Calculated properties

Task: estimate the PBE result for a substitutional Ca impurity at the Sc site in NaScAg₂As₂ (P6̄2m) (site fraction 1/6).
Answer: theoretical gap between filled and empty levels 0.000 eV